rhombohedral Cu₂SiGeAs₂Te₂ in R3m, 2/2 superlattice
functional: PET-OMat-S (machine-learned potential)
mean atomic volume: 24.8 Å^3/atom

Ni₃GeTe₂, free-standing 2D crystal, bilayer, 180° twist, Te on top of Te
functional: r2SCAN+rVV10
DOS near EF (about ±0.2 eV): 0.527 states/eV per atom
bilayer binding energy: 0.311 J m-2

orthorhombic AuPd₂Ni₂ in Pmmn, 2/2 superlattice
functional: PBEsol
ρ: 12.92 g/cm3
average nearest-neighbour interatomic distance: 2.573 Å
length of lattice vector a: 3.621 Å
b-axis length: 13.69 Å
c lattice constant: 5.472 Å
average bond length from Ni to its 11 closest atoms: 2.616 Å

hexagonal MoCrP₂ in P6̄m2, 2/2 superlattice
functional: vdW-DF2
DOS near EF (about ±0.4 eV): 0.561 states/eV per atom

Hf3Zr3FeSe2 in P31m, 2 + 2 superlattice
functional: MACE-MPA-0 (machine-learned potential)
mean atomic volume: 19.2 Å^3/atom

rhombohedral AlZn₂Ca₄ in R3̄m
functional: PBEsol
DOS near EF (about ±0.4 eV): 0.671 states/eV per atom

Ba2Cd in I4/mmm
functional: PBEsol+D3(BJ)
remark: doubtful: it includes the strain energy of another functional's geometry
enthalpy of formation: -0.15 eV/atom

orthorhombic AgNiCo₄ in Amm2
functional: PBEsol
magnetic moment per atom: 1.21 μ_B/atom

rhombohedral NbSeS in R3m, 1/1 superlattice
functional: vdW-DF3-opt1
DOS near EF (about ±0.4 eV): 0.721 states/eV per atom

CoSeS in Pmn21
functional: PBEsol
magnetic moment per atom: 0.07 μ_B/atom

orthorhombic AgRb₂P in Cmcm
functional: HSE06
enthalpy of formation: -0.33 eV/atom

monoclinic PbZrCaBaO₆ in C2/m, 2/2 superlattice
functional: PBEsol
mean atomic volume: 14.2 Å^3/atom

monoclinic Ru₄Cu in C2/m
functional: PBEsol
DOS near EF (about ±0.4 eV): 1.011 states/eV per atom

trigonal MnCuNaTeSe in P3m1, 1/1 superlattice
functional: BEEF-vdW
calculated band gap: 0.22 eV

CaIrO3-type MgGeO₃
functional: evGW0@r2SCAN
threshold energy for strong absorption (10 per micrometer): 6.704 eV
reflectance at 589 nm: 8.170 %
n(589 nm): 1.800
extinction coefficient k at 589 nm: 0.000
n(193 nm): 2.047
extinction coefficient k at 193 nm: 0.121
expt.: MgGeO3 (phase not stated): refractive index = 1.759 (at 589 nm, greatest principal value)

V4MnCrAl2 in P-4m2, 1 + 1 superlattice
functional: PBEsol
enthalpy of formation: -0.18 eV/atom

tetragonal ZnAuMg₂Ba in I4mm
functional: SevenNet-0 (machine-learned potential)
remark: doubtful: it relaxed to a cell whose proportions differ from the given one's by over 8%
arithmetic mean of the Voigt and Reuss shear moduli: 9.55 GPa
VRH-averaged elastic modulus E: 26.20 GPa
C11: 50.96 GPa
C12: 22.32 GPa
C13: 31.43 GPa
C33: 35.26 GPa

rhombohedral ordered Ta₁.₅Nb₁.₅Zn in R32, 1/1 superlattice
functional: revTPSS
calculated band gap: 0.00 eV

orthorhombic WVB₄ in Pmmm, 1/1 superlattice
functional: PBEsol
Debye characteristic temperature from elastic data: 758.8 K

tetragonal Al₂MgSe₄ in P4̄2m
functional: PBEsol
average electron effective mass: 0.21 m_e

tetragonal SnInNb₆ in P4̄m2, 2/2 superlattice
functional: r2SCAN
mean atomic volume: 18.7 Å^3/atom

tetragonal CaSrNa₂Sb₂ in P4̄m2, 2/2 superlattice
functional: HSE06
mean atomic volume: 35.2 Å^3/atom

tetragonal InNi₂Cu₂Y in P4̄m2, 2/2 superlattice
functional: PET-OMat-S (machine-learned potential)
K0: 112 GPa

Cr2Ru3Rh3Zn4 in Pmmm, 2 + 2 superlattice
functional: PBEsol
enthalpy of formation: -0.09 eV/atom